Calculated properties

[rev-vdW-DF2] reaction Ru(C2H5)Cp(CO)2* → Ru(C2H5)Cp(CO)* + CO* on Ru(10-15) precovered with 11.8 H per nm², 1.69 nm² cell (remark: this method missed its lab check on clean surfaces' barriers; the saddle has no imaginary mode on a rigid slab): activation barrier relative to the adsorbed reactant = 0.20 eV, apparent activation energy relative to the gas-phase reactant = -1.85 eV